1. palladium metaarsenate (space group P-31m, trigonal), +1% biaxial strain parallel to (10-10), zero out-of-plane strain: r2SCAN mean distance to the nearest neighbour 1.888 Å, shortest distance from Pd to its first shell of neighbours 2.239 Å, longest distance from Pd to its first shell of neighbours 2.255 Å
2. NiAgCuAl (space group Pmmm), +3% biaxial strain in the (001) plane, other dimensions held: r2SCAN mean distance to the nearest neighbour 2.660 Å, shortest distance from Ni to its first shell of neighbours 2.660 Å, longest distance from Ni to its first shell of neighbours 2.775 Å
3. HfZrTaSe<sub>6</sub> (space group Cm, monoclinic), same cell size and shape as HfZrTaS<sub>6</sub>: r2SCAN+D3(BJ) mean distance to the nearest neighbour 2.592 Å, mean distance from the Se site to its 3 nearest neighbours 2.610 Å
4. Lu<sub>6</sub>Se<sub>5</sub> (space group C2/m, monoclinic), same cell size and shape as Sc<sub>6</sub>Se<sub>5</sub>: PBEsol mean distance to the nearest neighbour 2.677 Å, mean distance from the Lu site to its 5 nearest neighbours 2.695 Å